DFT results

## SiO2 (amorphous, ordinary density, from bond switching), one He atom
rev-vdW-DF2 on r²SCAN+rVV10 geometries results
remark: the same calculation in r2SCAN+rVV10 missed its lab check on average over such films; the glass is a bond-switching model
median activation energy of permeability for 5 model cells (peak of the lowest-barrier path across the glass, gas-phase reference): 0.12 eV
overall diffusion barrier along the optimal minimum-energy path (MEP) through the glass, referenced to the lowest-energy site (5-cell median): 0.17 eV